First-principles data

| Compound | Space group | System | Functional | Remark | Result | lab value |
|---|---|---|---|---|---|---|
| (11-20) rhombohedral Al2 Ca1 Pt1 surface | R3m | 10.8-Å-thick slab | PBEsol | doubtful | DOS within ~0.2 eV of EF 0.447 states/eV per atom | - |
| monoclinic Cs3 K4 S4 Tl1 | Pm | - | HSE06 | - | strong optical absorption onset E_onset at 10 μm⁻¹ 3.271 eV; optical reflectivity at a wavelength of 589 nm 13.36 %; refractive index at a wavelength of 589 nm 2.152; Im(ñ) at 589 nm 0.000; refractive index at a wavelength of 193 nm 1.607; Im(ñ) at 193 nm 1.022 | - |
| orthorhombic Ga1 O1 Zr3 | Cmcm | neutral Ga-on-Zr antisite defect (GaZr) (15-fold site), 30-atom cell, μi = μi(pure element) | PET-OMat-S (machine-learned potential) | - | E_form 1.13 eV | - |
| Ag2CuSnSe4 | I-4 | neutral Ag interstitial, 32-atom cell | GAM | - | DOS within ~0.4 eV of EF 0.504 states/eV per atom | - |
| Pb3S2Te | C2/c | (010) surface, 19.5 Å film | r2SCAN | - | calculated smallest direct gap 0.592 eV | - |
| monoclinic F1 Fe1 O3 Se1 | P2_1/c | N replacing O (NO) (site 1 of 3), substitution level 1/24 | PBEsol | not the ground state | total spin moment ms of the cell 39 Bohr magnetons; largest single-site spin moment (m_max) 3.887 Bohr magnetons | - |
| AgNCO | Cmcm | Cr substituting for Ag, 25% Cr | r2SCAN+D3(BJ) | - | cell length a 3.722 Å; b 10.45 Å; unit-cell parameter c 6.012 Å; average distance from the dopant site to its 2 nearest neighbors 2.064 Å; ΔV_atom/V_atom -1.204 % | - |
| PuIr3B2 | P6/mmm | Pd substituting for Ir, 1 in 18 | PBEsol | - | cell length a 5.523 Å; unit-cell parameter c 2.996 Å; average distance from the dopant site to its 4 nearest neighbors 2.179 Å; ΔV_atom/V_atom 0.129 % | - |
| trigonal Co7 Cu1 Ni2 | P3m1 | Ru replacing Co (RuCo) (site 4 of 7), 14.3% Ru substitution | r2SCAN | - | DOS within ~0.4 eV of EF 0.822 states/eV per atom; spin polarization near the Fermi level -45.04 %; total spin moment ms of the cell 12.6 Bohr magnetons; largest single-site spin moment (m_max) 1.955 Bohr magnetons | - |
| MnC4N6 | P42/mnm | B substituting for C, 6.25% B | PBEsol | not the ground state | total spin moment ms of the cell 19 Bohr magnetons; largest single-site spin moment (m_max) 4.173 Bohr magnetons | - |
| ScZrP2 | R-3m | - | OFR2 | doubtful: it includes the strain energy of another functional's geometry | ΔEf -1.55 eV per atom | - |
| (010) monoclinic Cd1 Mg1 Te3 Zn1 surface | Cm | 6.7-Å-thick slab | HISS+SOC | - | calculated smallest direct gap 2.885 eV | - |
| (010) orthorhombic Al3 Co1 Cu2 Sc2 Zr1 surface | Amm2 | 5.7-Å-thick slab | LDA | - | electron work function 3.42 eV | - |
| rhombohedral ferric oxide | R-3c | - | r2SCAN | - | DOS within ~0.4 eV of EF 0.197 states/eV per atom; spin polarization near the Fermi level -22.11 %; largest single-site spin moment (m_max) 4.183 Bohr magnetons | Fe2O3 (α, corundum, R-3c): ordered moment 5 μB (for Fe, approximate, neutron diffraction) |
| (10-10) hexagonal Ba3 Bi2 Na3 P1 surface | P-62m | 14.5-Å-thick slab | r2SCAN | - | surface energy per unit area 0.61 J m-2 | - |
| monoclinic B1 Ga2 P3 | Cm | In replacing B (InB), substitution level 1/6 | B3LYP | - | calculated largest spacing between adjacent energy levels near the Fermi level 2.225 eV; calculated HOMO-LUMO gap 2.225 eV | - |
| Ge6Si5C | Pm | - | LDA | - | DOS within ~0.4 eV of EF 0.076 states/eV per atom | - |
| triclinic Al3 As2 In1 P2 | P1 | Si replacing P (SiP) (next to 3 Al and 1 In), substitution level 1/12 | BEEF-vdW | doubtful: it includes the strain energy of another functional's geometry | substitution energy 2.05 eV | - |
| orthorhombic N4 Ti3 V1 | Cmmm | neutral vanadium-on-Ti antisite defect (site 1 of 2), 32-site supercell | LDA | - | DOS within ~0.4 eV of EF 0.536 states/eV per atom | - |
| rhombohedral P1 Se2 Ti2 | R-3m | 2D sheet, 1L nanosheet | HSE06+D3(BJ) | - | electron work function 5.34 eV | - |
| AlSnS2 | R-3m | neutral S-on-Al antisite, 28-atom cell, from the pure elements | PBEsol | - | E_form 3.77 eV | - |
| tetragonal In1 Rh5 Ta4 | P4/mmm | - | MACE-MPA-0 (machine-learned potential) | - | ΔEf -0.47 eV per atom | - |
| orthorhombic Ga1 Li1 S1 Se1 | I2_12_12_1 | - | PBEsol | - | directional harmonic mean hole mass ⟨1/mh*⟩⁻¹ 0.510 m_e; Voigt–Reuss–Hill shear modulus 18.64 GPa; VRH Young's modulus 48.87 GPa; maximum zone-centre phonon frequency ω_max of the modelled cell 379.5 cm^-1; median optical excitation energy 5.683 eV; LiGaS2–LiGaSe2 mixing energy (I-42d endmembers as reference) 3.289 meV per atom | - |
| (100) tetragonal Ca1 Fe1 Ni1 Si2 surface | I-4m2 | 7.7-Å-thick slab | r2SCAN | - | mean nearest-neighbour distance 2.410 Å; distance between the top and bottom atomic planes of the slab 6.199 Å; shortest interatomic contact 2.227 Å | - |
| SiSe2 | P21/c | - | LDA | doubtful: it includes the strain energy of another functional's geometry | ΔEf -0.38 eV per atom | SiSe2 (phase not stated): formation enthalpy -177.6 kJ/mol (single crystal, 298.15 K, fluorine combustion calorimetry) |
| scheelite-type praseodymium arsenate | - | - | PBEsol | doubtful | shortest interatomic contact 1.710 Å | - |
| PbSnSSe | R-3m | (10-10) surface, 6.0 Å film | HISS | - | calculated band gap 1.32 eV | - |
| diamond cubic tin | - | substitutional Rh (RhSn), substitution level 1/32 | r2SCAN | - | cell length a 6.526 Å; average distance from the dopant site to its 4 nearest neighbors 2.564 Å; ΔV_atom/V_atom -1.868 % | - |
| (11-20) rhombohedral Ba2 Ga1 Pt1 surface | R3m | 9.0-Å-thick slab | HISS | - | electron work function 2.59 eV | - |
| trigonal Al2 Cs2 O7 Sb2 | P-3m1 | Ba replacing Cs (BaCs), substitution level 1/6 | r2SCAN+rVV10 | - | substitution energy -0.35 eV | - |
| monoclinic Os1 Ru1 Se2 Te2 | C2 | - | PBEsol+DMFT | - | max. long-lived d moment (PM state) 0.056 Bohr magnetons; largest instantaneous d-electron local moment 1.353 Bohr magnetons | - |
| (100) tetragonal Ca1 Cl2 I2 Rb2 surface | I4/mmm | 13.3-Å-thick slab | r2SCAN | - | electron affinity χ 1.22 eV | - |